{"formula": "Zr4Ga3Ge", "sg": "Pmm2", "xc": "DFT-r2SCAN", "E_f [eV/atom]": -0.79}